{"formula": "WSi3O8", "sg": "Immm, no. 71", "xc": "HSE06 hybrid DFT", "E_f [eV per atom]": -2.34}
{"formula": "W-Cu compound WCu", "sg": "Pmmn, no. 59", "xc": "r2SCAN meta-GGA", "E_f [eV per atom]": 0.36}
{"formula": "TiNbAs", "sg": "P4/nmm", "xc": "PET-OMAD-S (machine-learned potential)", "E_f [eV per atom]": -0.69}
{"formula": "Ba4ZnCd3Sn4", "sg": "Imm2", "xc": "r²SCAN+SOC", "remark": "doubtful: it includes the strain energy of another functional's geometry", "E_f [eV per atom]": -0.66}
{"formula": "CrRu2Sn", "sg": "R-3m", "xc": "r2SCAN meta-GGA", "E_f [eV per atom]": -0.15}
{"formula": "In2BP3", "sg": "I-4m2, no. 119", "xc": "PET-OMat-S (machine-learned potential)", "E_f [eV per atom]": 0.05}
{"formula": "Au2AgInSb (gold silver indium antimonide)", "sg": "P3m1, no. 156", "xc": "r2SCAN meta-GGA", "E_f [eV per atom]": -0.05}
{"formula": "ordered ScSe0.5Te0.5", "sg": "P63/mmc, no. 194", "xc": "r²SCAN-L", "E_f [eV per atom]": -1.43}
{"formula": "ZrWSe2Te2", "sg": "P3m1, no. 156", "xc": "r²SCAN+rVV10", "E_f [eV per atom]": -0.64}
{"formula": "ordered Ba0.5Sr0.5NiSi", "sg": "P4mm, no. 99", "xc": "rev-vdW-DF2", "E_f [eV per atom]": -0.51}
{"formula": "Na-Ca-Bi compound NaCaBi", "sg": "F-43m, no. 216", "xc": "DFT-LDA", "E_f [eV per atom]": -0.71}
{"formula": "ordered In0.25Al0.75As0.25Sb0.75", "sg": "Amm2, no. 38", "xc": "DFT-LDA", "remark": "doubtful: it includes the strain energy of another functional's geometry", "E_f [eV per atom]": -0.21}
{"formula": "KCdCl2Br", "sg": "P4/mmm, no. 123", "xc": "r2SCAN meta-GGA", "E_f [eV per atom]": -1.63}
{"formula": "Al4InNPAs3", "sg": "Cm", "xc": "DFT (PBEsol)", "E_f [eV per atom]": -0.45}
{"formula": "Ir-Rh-In compound IrRhIn2", "sg": "Fm-3m, no. 225", "xc": "HSE06 hybrid DFT", "remark": "doubtful: it includes the strain energy of another functional's geometry", "E_f [eV per atom]": -0.44}
{"formula": "ordered YAs0.75Sb0.25", "sg": "Cmmm, no. 65", "xc": "DFT-LDA", "E_f [eV per atom]": -1.51}
{"formula": "ordered Ca2Si0.5Ge0.5O4", "sg": "F222, no. 22", "xc": "r²SCAN+D3(BJ)", "E_f [eV per atom]": -3.09}
{"formula": "ordered K0.75Rb0.25TlS", "sg": "P3m1, no. 156", "xc": "r2SCAN meta-GGA", "E_f [eV per atom]": -0.87}
{"formula": "In2BAlSb2P2", "sg": "P1, no. 1", "xc": "DFT (PBEsol)", "E_f [eV per atom]": -0.06}
{"formula": "Sn3Te", "sg": "P4/mmm", "xc": "MACE-MPA-0 (machine-learned potential)", "E_f [eV per atom]": -0.10}
{"formula": "BaCu2O2 (barium copper oxide)", "sg": "I41/amd, no. 141", "xc": "r2SCAN meta-GGA", "E_f [eV per atom]": -1.50}
{"formula": "Rh4PtAl5", "sg": "P4/mmm", "xc": "rSCAN", "remark": "doubtful: it includes the strain energy of another functional's geometry", "E_f [eV per atom]": -1.11}
{"formula": "MgAl2Si2 (magnesium aluminum silicide)", "sg": "P-3m1, no. 164", "xc": "r2SCAN meta-GGA", "E_f [eV per atom]": -0.03}
{"formula": "W2VC2Si", "sg": "Cm, no. 8", "xc": "HSE06 hybrid DFT", "remark": "doubtful: it includes the strain energy of another functional's geometry", "E_f [eV per atom]": 0.10}